{"formula": "PdNiSb", "sg": "F-43m", "case": "Ge substituting for Sb, 1 in 8", "xc": "PBEsol+DMFT", "largest lasting moment of a d shell in the paramagnet [μB]": 0.084, "largest instantaneous moment of a d shell [μB]": 0.978}
{"formula": "Au2Ti", "sg": "#139", "case": "(101) surface, 12.7 Å thick layer", "xc": "PBEsol+DMFT", "largest lasting moment of a d shell in the paramagnet [μB]": 0.528, "largest instantaneous moment of a d shell [μB]": 1.711, "mass enhancement of the quasiparticles": 1.446}
{"formula": "In3Ir2Mg3Rh", "sg": "#189", "xc": "PBEsol+DMFT", "largest lasting moment of a d shell in the paramagnet [μB]": 0.032, "largest instantaneous moment of a d shell [μB]": 1.079}
{"formula": "AsFeK", "sg": "#129", "xc": "PBEsol+DMFT", "largest lasting moment of a d shell in the paramagnet [μB]": 0.641, "largest instantaneous moment of a d shell [μB]": 1.887}
{"formula": "Co3Fe3Ga2", "sg": "#47", "xc": "PBEsol+DMFT", "largest lasting moment of a d shell in the paramagnet [μB]": 2.461, "largest instantaneous moment of a d shell [μB]": 2.698}
{"formula": "cubic perovskite F3KV", "xc": "PBEsol+DMFT", "remark": "not the ground state", "largest lasting moment of a d shell in the paramagnet [μB]": 2.971, "largest instantaneous moment of a d shell [μB]": 3.003}
{"formula": "Al2PtRh", "sg": "#65", "case": "neutral antisite rhodium on the aluminum sublattice, 32-atom host supercell", "xc": "PBEsol+DMFT", "largest lasting moment of a d shell in the paramagnet [μB]": 0.075, "largest instantaneous moment of a d shell [μB]": 1.160}
{"formula": "Nd2Fe2O3Se2", "sg": "I4/mmm", "case": "(100) surface, 3.9 Å film", "xc": "PBEsol+DMFT", "largest lasting moment of a d shell in the paramagnet [μB]": 3.780, "largest instantaneous moment of a d shell [μB]": 3.817}